Calculated properties

compound; space group; system; method; remark; result
Ga-Zn-O in the amorphous phase (Ga:Zn at. ratio 1:5); -; "Zn atom (bonded to 4 O; 3.94 Å from the defect) at an O vacancy holding one H (charge +1; as H on metal; the missing O was bonded to 1 Ga and 3 Zn; nearest metals Zn at 1.7 Å, Zn at 2.1 Å, Zn at 2.2 Å, Ga at 3.0 Å and Zn at 3.4 Å)"; LAK on r2SCAN geometries; "such values missed their lab check; a learned potential made the glass"; C_Q(⁶⁷Zn) 31.5 MHz
subsurface interstitial H under the Mo(111) surface; -; 1.9 H atoms/nm², most stable site up to 2.15 Å deep; rev-vdW-DF2; -; "H vibrational frequency (lowest of three modes, frozen lattice) 971 1/cm; middle of three vibrational eigenfrequencies with only the H atom free to move 1332 1/cm; highest of the three vibrational frequencies of H (host atoms fixed) 1462 1/cm"
sapphire (alumina); -; C_Al-Ca_Al associate, charge -1, spin 1/2, about C1 symmetry, nucleus: Al with 6 O at 1.80 to 2.10 Å, 3.16 Å from the atom with the most spin; r2SCAN on HSE06 geometries; -; "²⁷Al quadrupolar coupling constant 5.26 MHz; spin density integrated over the atom's Voronoi cell 0.007 electrons"
a-InGaZnO (In:Ga:Zn = 3:1:1); -; "Zn atom (bonded to 3 O; to 4 O without the defect; 1.44 Å from the defect) at an O vacancy (charge 0; the missing O was bonded to 2 In and 2 Zn; nearest metals Zn at 1.4 Å, Zn at 1.5 Å, In at 2.4 Å, In at 2.6 Å and Zn at 3.6 Å)"; HSE06 on r2SCAN geometries; "such values missed their lab check; a learned potential made the glass; the sign means little, as η is near 1"; C_Q(⁶⁷Zn) -18.6 MHz
(101)-oriented α-cristobalite SiO2 with 4.9 single surface silanol groups per square nanometer; -; etch step (*O)SiF2(CH3) + HF(g) + H2O(g) → *OH + H2O(g) + SiF3(CH3)(g) (HF breaking the last Si-O back bond, with H2O as the proton's relay), 1.63 nm² cell; r2SCAN+rVV10; -; "Si-F distance at the transition state (a bond that the reaction forms) 1.64 Å; transition-state O-H distance, shorter of the two bonds made 0.96 Å; O-H bond length at the saddle point, longer of two new bonds 1.05 Å; fluorine–hydrogen separation in the transition state for the bond that breaks 2.10 Å; oxygen–hydrogen separation in the transition state for the bond that breaks 1.45 Å; silicon–oxygen separation in the transition state for the bond that breaks 1.92 Å"
saddle point for the gas-phase SnH2(CH3)2 + AlH3 → SnH3(CH3) + AlH2(CH3) ligand-exchange reaction; -; singlet path; ωB97X-D3(BJ); -; "interatomic distance R(Sn-C) of the cleaving bond 2.51 Å; Mayer bond index of the breaking Sn···C bond 0.45; interatomic distance R(Al-H) of the cleaving bond 1.66 Å; Mayer bond index of the breaking Al···H bond 0.57; length of the developing tin–hydrogen bond 2.02 Å; forming-bond Sn-H Mayer BO 0.33"
In-Ga-O in the amorphous phase (In:Ga at. ratio 1:5); -; "O atom (bonded to 1 In and 2 Ga; 2.81 Å from the defect) at an O vacancy holding one H (charge -1; as H on metal; the missing O was bonded to 3 Ga; nearest metals Ga at 1.8 Å, Ga at 1.8 Å, Ga at 2.0 Å, Ga at 3.3 Å and Ga at 3.6 Å)"; HSE06 on r2SCAN geometries; "such values missed their lab check; a learned potential made the glass; metals trap two of the electrons, and in HSE06 such forms are almost never as stable as charge +1"; electric quadrupole coupling constant C_Q of the O-17 nucleus 5.23 MHz
gas-phase abstraction Ru(C2H5)Cp(CO)2 + O → Ru(C2H4)Cp(CO)2 + OH; -; -; transition-state theory with Eckart tunneling on ωB97M-V//ωB97X-D3(BJ); not checked against measurements; "decadic logarithm of the reaction rate constant in cm³ per molecule per second at 100 °C in the high-pressure limit -13.0; decadic logarithm of the reaction rate constant in cm³ per molecule per second at 200 °C in the high-pressure limit -12.9; decadic logarithm of the reaction rate constant in cm³ per molecule per second at 300 °C in the high-pressure limit -12.7; decadic logarithm of the reaction rate constant in cm³ per molecule per second at 400 °C in the high-pressure limit -12.6"
Ge(110) bearing one H per top Ge atom, following adsorption of 0.7 HCl per nm²; -; reaction HCl(g) → HCl(surface, split or whole), 1.36 nm² cell; (RPA+rSE)@PBEsol//r2SCAN+rVV10; "r2SCAN+rVV10 missed its lab check on metals; a rebuilt layer, which a real surface needn't reach"; cumulative average reaction energy up to this coverage, starting from zero -0.21 eV
(010)-oriented β-Ga2O3 with a hydroxylated surface, 5.8 terminal and 5.8 bridge-bonded OH per nm²; -; "reaction O-InMe(dmp)* + H2O → O-In(OH)(dmp)* + CH4 (co-reactant's ligand exchange; following O-H* + InMe2(dmp) → O-InMe(dmp)* + CH4; the grafted In is bonded to two OH of the surface; dmp = 3-dimethylaminopropyl), 1.37 nm² cell"; r2SCAN+rVV10; "this method missed its lab check on barriers; a higher saddle may lie on the way; the barrier may be largely the molecule's release from another site"; "E_a from the adsorbed state 1.37 eV; apparent activation energy (TS relative to the separated reactants) 0.46 eV; reverse barrier from the adsorbed products 1.51 eV"
monoclinic HfO2(001) hydroxylated to 7.6 bridged OH groups/nm²; -; Cl atom (bonded to Mo) of intact adsorbed MoO2Cl2, coverage 0.95 per nm²; HSE06 ΔSCF on r2SCAN+rVV10 geometries; not checked against measurements; Cl 2p3/2 binding energy shift relative to Cl bonded to Mo in gas-phase MoO2Cl2 -2.22 eV
structurally amorphous Co50Mo50; -; melt-quenched, begun with parallel moments; PBEsol; a learned potential made the glass; "shortest Co–Co nearest-neighbor distance 2.23 Å; separation of the closest Co–Mo pair 2.22 Å; shortest Mo–Mo nearest-neighbor distance 2.36 Å"
the reaction CH3OH* → CH3O* + H* on Rh(211) precovered with 1.7 (EtCp) per nm²; -; 1.78 nm² cell; harmonic transition-state theory on RPBE//rev-vdW-DF2; any barrier to entering the layer is left out; log10 of the reactive sticking probability at 300 °C, assuming no blocking by the layer -8.1
single Al adatom at a type-A step edge (square microfacet) of Hf(0001); -; -; PBEsol; the same calculation in r2SCAN+rVV10 missed its lab check on metal adatoms; E_ads at the step foot (vs. free atom, negative = bound) -4.438 eV
rutile tin dioxide; P42/mnm; Cd_Sn, charge 0, spin 1, about D2h symmetry, nucleus: O with 2 Sn at 2.04 to 2.05 Å and 1 Cd at 2.15 Å, with the most spin, mean of 4 alike; HSE06; -; "¹⁷O Fermi contact term -20.5 MHz; axial component of the ¹⁷O hyperfine tensor, (A∥ − A_iso)/2 -22.0 MHz; quadrupolar coupling constant χ of oxygen-17 8.57 MHz; nuclear quadrupole coupling asymmetry η 0.41; spin density integrated over the atom's Voronoi cell 0.267 electrons; net s-electron spin within the atom's projector augmented-wave sphere 0.007 electrons"
an extra F atom in amorphous Ta36Si14N50; -; mean over cells, without zero-point energy; r2SCAN; "not checked against measurements; a cell of the glass isn't fully settled; the settled glass's own saddles weren't calculated, which makes the barrier unsure; for H in metallic glasses such barriers are mostly above the measured ones; a learned potential made the glass"; permeability activation energy E_Φ per atom referenced to F2(g) -1.36 eV
the reaction (CH3)2NNH2* → N(CH3)2* + NH2* on Ru(0001) precovered with 9.8 CO per nm²; -; 1.02 nm² cell; RPBE//rev-vdW-DF2; "the layer rearranges into a higher form than its reference, and a lower one may exist; any barrier to entering the layer is left out"; E_TS − E(gas-phase reactant) 2.01 eV
cubic diamond (carbon); -; Al_C-N_C associate, charge +1, spin 1/2, about Cs symmetry, nucleus: C with 3 C at 1.49 to 1.51 Å and 1 Al at 1.79 Å, with the most spin, mean of 2 alike; PBEsol on HSE06 geometries; probably depends on the cell's size; "isotropic ¹³C hyperfine coupling constant 9.43 MHz; axial component b of the carbon-13 hyperfine tensor (A∥ = a + 2b) 14.7 MHz; spin density integrated over the atom's Voronoi cell 0.117 electrons"
gaseous Pt(CH3C(O)O)F5; -; -; ωB97M-V//ωB97X-D3(BJ); -; GS spin multiplicity 3
Al substituting for Mo at the coincidence interface of tetragonal MoSi2(110) with bcc Ta(110); -; one solute atom per 1.06 nm², matched at 3:7 surface cells, rotated by 24.7°, Ta strained by 1.4% and -3.1%; PBEsol; "not checked against measurements; an idealized interface, with no sites tried inside the Ta"; E_seg at the most stable segregation site, relative to a substitutional site in bulk MoSi2 (negative if bound) -1.79 eV
unsupported 8-cation-layer (011) slab cleaved from ferroelectric o-Hf0.5Zr0.5O2 (Pca21); -; polar axis c, Hf and Zr in alternate planes, at +1.5% biaxial strain, bare; r2SCAN+rVV10; not checked against measurements; "σ_11 for bulk material strained to match the film (axis 1 along the 5.33 Å in-plane cell edge, tension positive) 5.83 GPa; tension-positive in-plane stress of the strain-matched bulk at right angles to the 5.33 Å cell edge 4.96 GPa; magnitude of the in-plane shear component of the bulk stress tensor at the same strain (x along the 5.33 Å cell vector) 0.04 GPa"
CF2 on a (2×2)-O overlayer at fcc hollows on Pt(111), θ_O = 1/4 ML; -; coverage 0.94 per nm², reacted: COF2 (with O from the surface, unbound); rev-vdW-DF2; "not checked against measurements; other products may be lower"; reactive chemisorption energy, gas-phase reference (negative = exothermic) -3.30 eV
a-InGaZnO4 terminated by OH at an areal density of 6.9 nm⁻²; -; "band of the bend of OH bonded to two Zn (mixed with the bend of OH bonded to Ga and In; the lower in wavenumber of 2 such; one mode per cell) at the reacting site after the step O-SiH3* + H2O → O-SiH2(OH)* + H2 (earlier: SiH3(NiPr2) binds at O-H and loses NiPr2 as HNiPr2), 1.2 nm² cell"; rev-vdW-DF2; "not checked against measurements; one small patch, and a learned potential made the glass; the product may have lower forms"; IR intensity per cell with the field normal to the surface 7.6 km/mol
zinc-blende indium phosphide; -; Pt_In, charge +1, spin 1, about Cs symmetry, nucleus: Pt with 4 P at 2.32 to 2.36 Å, part of the defect and with the most spin; HSE06; "transition-metal guests' couplings missed their lab check; the ground state is unsure; much of the isotropic part may be the PAW potential's error; the orbital term is left out, and may be large"; ¹⁹⁵Pt isotropic hyperfine constant -554 MHz